Simulation summary

When amorphous As16Se48S26Te10 is calculated with r²SCAN+rVV10 (remark: a learned potential made the glass; its conductivities tend to be high), the κ_min (Cahill-Pohl, 300 K) is 0.25 W/mK, the Cahill-Pohl lower limit to the thermal conductivity at high T is 0.25 W/mK, the longitudinal sound velocity vl is 2.10 km/s and the shear wave speed is 1.10 km/s. We ran r²SCAN+rVV10 on a-Hf0.36Ta0.29Al0.18Zr0.17Ox (remark: a learned potential made the glass) and found that its κ_min (Cahill-Pohl, 300 K) is 0.97 W/mK, its Cahill-Pohl lower limit to the thermal conductivity at high T is 1.1 W/mK, its longitudinal sound velocity vl is 5.08 km/s and its shear wave speed is 2.69 km/s. When amorphous HfZrAlOxNy (Hf:Zr:Al = 56:32:12, O:N = 89:11) is calculated with r²SCAN+rVV10 (remark: a learned potential made the glass), the κ_min (Cahill-Pohl, 300 K) is 0.97 W/mK, the Cahill-Pohl lower limit to the thermal conductivity at high T is 1.1 W/mK, the longitudinal sound velocity vl is 5.11 km/s and the shear wave speed is 2.68 km/s. When amorphous Se83Si17 is calculated with r²SCAN+rVV10 (remark: a learned potential made the glass; its conductivities tend to be high), the κ_min (Cahill-Pohl, 300 K) is 0.24 W/mK, the Cahill-Pohl lower limit to the thermal conductivity at high T is 0.24 W/mK, the longitudinal sound velocity vl is 2.03 km/s and the shear wave speed is 1.10 km/s. We ran r²SCAN+rVV10 on amorphous Si0.54N0.46 (2.952 g/cc) (remark: a learned potential made the glass) and found that its κ_min (Cahill-Pohl, 300 K) is 1.5 W/mK, its Cahill-Pohl lower limit to the thermal conductivity at high T is 2.2 W/mK, its longitudinal sound velocity vl is 9.69 km/s and its shear wave speed is 5.56 km/s. When amorphous Se30Si21Te49 is calculated with r²SCAN+rVV10 (remark: a learned potential made the glass; its conductivities tend to be high), the κ_min (Cahill-Pohl, 300 K) is 0.23 W/mK, the Cahill-Pohl lower limit to the thermal conductivity at high T is 0.23 W/mK, the longitudinal sound velocity vl is 2.11 km/s and the shear wave speed is 1.13 km/s. We ran r²SCAN+rVV10 on amorphous As20Ga15Ge9Te56 (remark: a learned potential made the glass; its conductivities tend to be high) and found that its κ_min (Cahill-Pohl, 300 K) is 0.27 W/mK, its Cahill-Pohl lower limit to the thermal conductivity at high T is 0.27 W/mK, its longitudinal sound velocity vl is 2.37 km/s and its shear wave speed is 1.31 km/s. We ran r²SCAN+rVV10 on amorphous Ti0.89Ta0.11O2.055 (remark: a learned potential made the glass) and found that its κ_min (Cahill-Pohl, 300 K) is 1.1 W/mK, its Cahill-Pohl lower limit to the thermal conductivity at high T is 1.4 W/mK, its longitudinal sound velocity vl is 6.02 km/s and its shear wave speed is 3.20 km/s. We ran r²SCAN+rVV10 on amorphous Al58Si25Ti11La6 oxide (remark: a learned potential made the glass) and found that its κ_min (Cahill-Pohl, 300 K) is 1.2 W/mK, its Cahill-Pohl lower limit to the thermal conductivity at high T is 1.5 W/mK, its longitudinal sound velocity vl is 6.80 km/s and its shear wave speed is 3.68 km/s. We ran r²SCAN+rVV10 on amorphous Sb33Se32Te35 (remark: a learned potential made the glass; its conductivities tend to be high) and found that its κ_min (Cahill-Pohl, 300 K) is 0.25 W/mK, its Cahill-Pohl lower limit to the thermal conductivity at high T is 0.25 W/mK, its longitudinal sound velocity vl is 2.25 km/s and its shear wave speed is 1.19 km/s. When amorphous Si0.63Ca0.37O1.63 is calculated with r²SCAN+rVV10 (remark: a learned potential made the glass), the κ_min (Cahill-Pohl, 300 K) is 1.0 W/mK, the Cahill-Pohl lower limit to the thermal conductivity at high T is 1.2 W/mK, the longitudinal sound velocity vl is 5.60 km/s and the shear wave speed is 3.16 km/s. When amorphous Si40Al31Hf29 oxynitride with 10% N is calculated with r²SCAN+rVV10 (remark: a learned potential made the glass), the κ_min (Cahill-Pohl, 300 K) is 1.0 W/mK, the Cahill-Pohl lower limit to the thermal conductivity at high T is 1.2 W/mK, the longitudinal sound velocity vl is 5.55 km/s and the shear wave speed is 3.04 km/s. We ran r²SCAN+rVV10 on amorphous Si–N–H (50 at.% Si, 34 at.% N and 16 at.% H, 2.310 g/cc) (remark: a learned potential made the glass) and found that its κ_min (Cahill-Pohl, 300 K) is 1.3 W/mK, its Cahill-Pohl lower limit to the thermal conductivity at high T is 1.7 W/mK, its longitudinal sound velocity vl is 7.92 km/s and its shear wave speed is 4.67 km/s. We ran r²SCAN+rVV10 on amorphous SiCaOxNy (Si:Ca = 68:32, O:N = 82:18) (remark: a learned potential made the glass) and found that its κ_min (Cahill-Pohl, 300 K) is 1.1 W/mK, its Cahill-Pohl lower limit to the thermal conductivity at high T is 1.3 W/mK, its longitudinal sound velocity vl is 6.13 km/s and its shear wave speed is 3.47 km/s. When amorphous As30Ga5Sb15Se50 is calculated with r²SCAN+rVV10 (remark: a learned potential made the glass; its conductivities tend to be high), the κ_min (Cahill-Pohl, 300 K) is 0.28 W/mK, the Cahill-Pohl lower limit to the thermal conductivity at high T is 0.29 W/mK, the longitudinal sound velocity vl is 2.35 km/s and the shear wave speed is 1.26 km/s. We ran r²SCAN+rVV10 on amorphous Ga21Te79 (remark: a learned potential made the glass; its conductivities tend to be high) and found that its κ_min (Cahill-Pohl, 300 K) is 0.25 W/mK, its Cahill-Pohl lower limit to the thermal conductivity at high T is 0.25 W/mK, its longitudinal sound velocity vl is 2.27 km/s and its shear wave speed is 1.25 km/s.